Simulation summary

formula; symmetry; method; result
Sn12Ag4Ca; No. 204; r2SCAN meta-GGA; "ε″ (interband, 3 eV) 12; ε″ (interband, 5 eV) 3.8"
CuSeS; No. 31; r2SCAN meta-GGA; "ε″ (interband, 0.5 eV) 21; ε″ (interband, 0.75 eV) 17; ε″ (interband, 1 eV) 11; ε″ (interband, 1.25 eV) 6.3; ε″ (interband, 1.5 eV) 4.3; ε″ (interband, 2 eV) 2.6"
CuPdMg2; No. 123; r2SCAN meta-GGA; "ε″ (interband, 3 eV) 5.5; ε″ (interband, 5 eV) 4.0"
IrScY; No. 189; r2SCAN meta-GGA; "ε″ (interband, 0.5 eV) 39; ε″ (interband, 0.75 eV) 17; ε″ (interband, 1 eV) 23; ε″ (interband, 1.25 eV) 21; ε″ (interband, 1.5 eV) 21; ε″ (interband, 2 eV) 18"
Zr3GeP; No. 63; r2SCAN meta-GGA; "ε″ (interband, 0.5 eV) 44; ε″ (interband, 0.75 eV) 42; ε″ (interband, 1 eV) 33; ε″ (interband, 1.25 eV) 30; ε″ (interband, 1.5 eV) 25; ε″ (interband, 2 eV) 18"
LaNiAsO; P4/nmm; r2SCAN meta-GGA; "ε″ (interband, 0.5 eV) 2.6; ε″ (interband, 0.75 eV) 0.86; ε″ (interband, 1 eV) 0.82; ε″ (interband, 1.25 eV) 0.62; ε″ (interband, 1.5 eV) 4.0; ε″ (interband, 2 eV) 6.2"
BiCsN; No. 12; r²SCAN+rVV10; "ε″ (interband, 3 eV) 7.0; ε″ (interband, 5 eV) 4.6"
Sc4Rh3Au; P4/mmm; r2SCAN meta-GGA; "ε″ (interband, 0.5 eV) 58; ε″ (interband, 0.75 eV) 48; ε″ (interband, 1 eV) 33; ε″ (interband, 1.25 eV) 22; ε″ (interband, 1.5 eV) 16; ε″ (interband, 2 eV) 7.6"
Al2AgSr; No. 160; r2SCAN meta-GGA; "ε″ (interband, 3 eV) 11; ε″ (interband, 5 eV) 4.1"
YAuZn3; Cmcm; r2SCAN meta-GGA; "ε″ (interband, 3 eV) 8.3; ε″ (interband, 5 eV) 6.0"
Bi3Ba2; No. 71; r²SCAN+rVV10; "ε″ (interband, 0.5 eV) 5.9; ε″ (interband, 0.75 eV) 4.9; ε″ (interband, 1 eV) 8.8; ε″ (interband, 1.25 eV) 12; ε″ (interband, 1.5 eV) 17; ε″ (interband, 2 eV) 14"
InZn10Ba3; No. 71; r2SCAN meta-GGA; "ε″ (interband, 0.5 eV) 103; ε″ (interband, 0.75 eV) 82; ε″ (interband, 1 eV) 49; ε″ (interband, 1.25 eV) 34; ε″ (interband, 1.5 eV) 30; ε″ (interband, 2 eV) 21"
CoPdGe4; R-3m; r2SCAN meta-GGA; "ε″ (interband, 3 eV) 18; ε″ (interband, 5 eV) 12"
SnAuAg4; No. 38; r2SCAN meta-GGA; "ε″ (interband, 0.5 eV) 91; ε″ (interband, 0.75 eV) 95; ε″ (interband, 1 eV) 46; ε″ (interband, 1.25 eV) 34; ε″ (interband, 1.5 eV) 21; ε″ (interband, 2 eV) 11"
Ga3Rh2Ca; No. 63; r2SCAN meta-GGA; "ε″ (interband, 0.5 eV) 79; ε″ (interband, 0.75 eV) 61; ε″ (interband, 1 eV) 35; ε″ (interband, 1.25 eV) 22; ε″ (interband, 1.5 eV) 16; ε″ (interband, 2 eV) 12"
InAuPtSc; No. 216; r2SCAN meta-GGA; "ε″ (interband, 0.5 eV) 87; ε″ (interband, 0.75 eV) 52; ε″ (interband, 1 eV) 37; ε″ (interband, 1.25 eV) 19; ε″ (interband, 1.5 eV) 9.7; ε″ (interband, 2 eV) 5.7"
AgGa6Al5; C2/m; r2SCAN meta-GGA; "ε″ (interband, 3 eV) 12; ε″ (interband, 5 eV) 2.0"
KTi3Bi5; P6/mmm; r²SCAN+rVV10; "ε″ (interband, 0.5 eV) 32; ε″ (interband, 0.75 eV) 15; ε″ (interband, 1 eV) 12; ε″ (interband, 1.25 eV) 20; ε″ (interband, 1.5 eV) 12; ε″ (interband, 2 eV) 8.1"
AlAgPdSc; No. 216; r2SCAN meta-GGA; "ε″ (interband, 3 eV) 7.3; ε″ (interband, 5 eV) 7.9"
Al8Hf3Sc; No. 160; r2SCAN meta-GGA; "ε″ (interband, 3 eV) 16; ε″ (interband, 5 eV) 11"
InPtDy; No. 189; r2SCAN meta-GGA; "ε″ (interband, 0.5 eV) 36; ε″ (interband, 0.75 eV) 26; ε″ (interband, 1 eV) 23; ε″ (interband, 1.25 eV) 19; ε″ (interband, 1.5 eV) 19; ε″ (interband, 2 eV) 18"
HgBiSb; I4mm; r²SCAN+rVV10; "ε″ (interband, 0.5 eV) 61; ε″ (interband, 0.75 eV) 20; ε″ (interband, 1 eV) 9.9; ε″ (interband, 1.25 eV) 16; ε″ (interband, 1.5 eV) 16; ε″ (interband, 2 eV) 24"
GaTi3CN; No. 164; r2SCAN meta-GGA; "ε″ (interband, 0.5 eV) 59; ε″ (interband, 0.75 eV) 42; ε″ (interband, 1 eV) 36; ε″ (interband, 1.25 eV) 31; ε″ (interband, 1.5 eV) 27; ε″ (interband, 2 eV) 21"
Pd8Sn2Sb; C2/m; r2SCAN meta-GGA; "ε″ (interband, 3 eV) 9.6; ε″ (interband, 5 eV) 6.6"
Au2CuPd2; No. 12; r2SCAN meta-GGA; "ε″ (interband, 3 eV) 10; ε″ (interband, 5 eV) 5.2"
Sn2AlLa; No. 123; r2SCAN meta-GGA; "ε″ (interband, 3 eV) 11; ε″ (interband, 5 eV) 6.9"
AlZn2Pd5; No. 55; r2SCAN meta-GGA; "ε″ (interband, 3 eV) 9.0; ε″ (interband, 5 eV) 5.0"
PdRh3Ge2; No. 26; r2SCAN meta-GGA; "ε″ (interband, 0.5 eV) 70; ε″ (interband, 0.75 eV) 54; ε″ (interband, 1 eV) 47; ε″ (interband, 1.25 eV) 39; ε″ (interband, 1.5 eV) 28; ε″ (interband, 2 eV) 20"
Ga8Rh3Yb3; No. 71; r2SCAN meta-GGA; "ε″ (interband, 0.5 eV) 102; ε″ (interband, 0.75 eV) 55; ε″ (interband, 1 eV) 35; ε″ (interband, 1.25 eV) 33; ε″ (interband, 1.5 eV) 22; ε″ (interband, 2 eV) 17"
In (indium); No. 70; r2SCAN meta-GGA; "ε″ (interband, 3 eV) 4.5; ε″ (interband, 5 eV) 0.90"
ordered Ta5Se0.5S1.5; No. 99; r²SCAN+rVV10; "ε″ (interband, 3 eV) 12; ε″ (interband, 5 eV) 13"
Ir5Zr4Mg; No. 123; r2SCAN meta-GGA; "ε″ (interband, 0.5 eV) 50; ε″ (interband, 0.75 eV) 35; ε″ (interband, 1 eV) 34; ε″ (interband, 1.25 eV) 25; ε″ (interband, 1.5 eV) 23; ε″ (interband, 2 eV) 13"